DFT results

r2SCAN ΔSCF on r2SCAN+rVV10 geometries predicts that a surface Hf atom (bonded to 6 O, and to N of the adsorbate; 1.8 Å below the adsorbate-free surface's top heavy atom) beside intact adsorbed N2H4 on hydroxylated monoclinic HfO2(-111) surface (2.3 terminal OH/nm², 2.3 bridging OH/nm²) (surface coverage 0.76 nm⁻²) (remark: its lab check passed, but had no case like this; its calibration, in a metal, may not carry over; less sure for a transition metal in a compound) has a Hf 4f7/2 binding energy (referenced to the vacuum level of the adsorbate-free surface, calibrated to one measured line) of 21.39 eV.
LAK + Boltzmann transport with a constant mean free path gives SrPt2Cd4 (P42/mnm, tetragonal) (r²SCAN geometry) (remark: the same calculation in r2SCAN missed its lab check; a component's sign depends on the scattering that is assumed) a weak-field ordinary Hall coefficient at 295 K with the magnetic field along the a axis of 0.640 ×10⁻¹⁰ m³/C, a R_H (ordinary, B → 0, B ∥ c, T = 295 K, negative if electron-like) of -0.023 ×10⁻¹⁰ m³/C and an ordinary R_H at 295 K (low-field limit, directional average, negative if electron-like) of 0.419 ×10⁻¹⁰ m³/C.
PBEsol at r2SCAN's lattice predicts that H_i-C_O in α-quartz SiO2 (P3221, trigonal) (charge 0, C1 symmetry, local vibrational mode: the 2nd highest of 2, a bend or wag of H across its bond to C, in a phonon gap) (remark: its lab check passed, but had no case like this) has a harmonic vibrational frequency of 888 cm-1.
detailed balance with unit sticking on r2SCAN+rVV10//rev-vdW-DF2 gives Ru(acac)2(CO)2 adsorbed on Al-terminated RuAl(100) (acac: acetylacetonate) (remark: the same calculation in rev-vdW-DF2 missed its lab check on binding energies) a lg(k_des/s⁻¹) at T = 200 °C of -19.3, a lg(k_des/s⁻¹) at T = 300 °C of -12.1 and a lg(k_des/s⁻¹) at T = 400 °C of -7.0.
r2SCAN+rVV10 gives (In, Ta) co-doped monoclinic ZrO2 (P21/c) with 12.5% In and 12.5% Ta on the cation sites (fully relaxed, single Zr24In4Ta4O64 SQS) (remark: not checked against measurements) a B_H of 158 GPa and an isotropic aggregate shear modulus, (G_V + G_R)/2 of 87 GPa.
r2SCAN+rVV10 predicts that the reaction [CHO2]* + Mo(CO)6 → [CHO2]Mo(CO)5* + CO at a full inhibitor layer of HCOOH (bound by HCOOH + NH2* → CHO2* + NH3; 4.3 per nm²) on amorphous Si3N4 with 4.3 NH2 and 4.3 NH per nm² (1.16 nm² cell) (remark: not checked against measurements; its edge-sharing tetrahedra may be unusually reactive; one patch of a glass that a learned potential made; the slab has a lower form) has a ΔE_r for forming the adsorbed products from the non-interacting reactants of 0.28 eV.
r2SCAN+rVV10 gives the ligand transfer F* + BBr3 → Br* + BFBr2, which hands Br to a top Al atom (originally bonded to 3 O and 3 F) on fluorinated α-Al2O3(0001) with 15.3×10¹⁴ F/cm² (1.37 nm² supercell) (remark: not checked against measurements; a surface atom is also pulled from its site; the product has a lower form) an E_rxn, isolated reactants to isolated products of 2.19 eV and a desorption energy of the product molecule of 0.48 eV.
r2SCAN+rVV10 predicts that rutile TiO2 with 1 Ti replaced by Mg and 1 oxygen vacancy in a supercell of 8 formula units (most stable configuration found, cell and ions fully relaxed, Cm symmetry, ideal rutile axes (a ≤ b)) (remark: this method missed its lab check; undoped rutile TiO2 comes out much too soft) has a frequency of the soft mode polarized along a of 90 cm-1, a soft-mode frequency (E ∥ b) of 90 cm-1, a soft-mode frequency ω_s in the c direction of 116 cm-1, a proportion of the ionic dielectric response along a arising from the soft phonon of 0.12, a soft-mode share of the b-axis lattice permittivity of 0.12 and a soft-mode fraction of the ionic dielectric tensor component ε_ion,cc of 0.30.
detailed balance with unit sticking on rev-vdW-DF2 predicts that adsorbed HCp on the (110) surface of CoSi2 terminated by both cobalt and silicon (remark: this method missed its lab check on binding energies) has a lg(k_des/s⁻¹) at T = 200 °C of 2.4, a lg(k_des/s⁻¹) at T = 300 °C of 5.2 and a lg(k_des/s⁻¹) at T = 400 °C of 7.2.
r2SCAN+rVV10 gives the reaction PH3(g) → PH2* + H* (dissociative adsorption; PH2 goes to the Ga atom and H to the As atom) at two top atoms that surface each other across a trough (bare Ga and bare As) on bare GaAs(110) surface (1.35 nm² supercell) a formed P-Ga bond length in the final state (FS) of 2.35 Å and a formed H-As bond length in the final state (FS) of 1.51 Å.
r2SCAN+rVV10 gives HNMe2 adsorbed on hydroxylated monoclinic ZrO2(-111), with 4.5 bridging OH per nm² (molecular adsorption, coverage 0.75 nm⁻²) (remark: not checked against measurements) an adsorption energy, defined as E(adsorbate/surface) − E(surface) − E(free adsorbate) of -1.37 eV.
ωB97M-V/SMD//B3LYP-D4 predicts that the aqueous reaction with reactants HF and GeH(OH)(SiH3)2 and products GeHF(OH)(SiH3) and SiH4 (non-ionized species at 1 mol·L⁻¹ in pure water, solvent not modeled explicitly) (remark: checked against only a few measurements; the continuum hydrates HF too weakly) has a reaction free energy at 25 °C of -66.9 kJ mol⁻¹ and a reaction energy (electronic, no ZPE or thermal corrections) of -56.7 kJ mol⁻¹.
DFT (PBEsol) gives C11b WSi2 with Al substituted on Si sites at the (103)[010] symmetric tilt grain boundary (one segregated atom for every 1.00 nm² of boundary) (remark: not checked against measurements) a change in Griffith work of interfacial separation per solute atom (Rice-Wang, negative if embrittling), solute at the energetically preferred site on either fracture surface of 0.35 eV.
B2GP-PLYP-D3(BJ)//ωB97X-D3(BJ) gives gas-phase negative ion formation via e⁻ + ZrFCl → ZrF⁻ + Cl (remark: not checked against measurements; spin-contaminated) a 0 K thermochemical threshold energy of 4.50 eV.
HSE06 on r2SCAN geometries gives an O atom (bonded to 3 In and 1 Zn at 1.94 to 2.34 Å) in amorphous InGaZnO4 (defect-free, quenched sample 7) (remark: such values missed their lab check; a learned potential made the glass; the sign means little, as η is near 1) a ¹⁷O quadrupolar coupling constant C_Q of -2.63 MHz.
rev-vdW-DF2 with HSE06 band edges predicts that Nb_Y in cubic Y2O3 (site 8a, first shell 6 × O at 2.28 Å on average, μ_i = μ_i(elemental)) (remark: not checked against measurements) has a ΔH_f (E_F = E_VBM + E_g/2) of 2.09 eV and an equilibrium charge state for a mid-gap Fermi level of 2 e.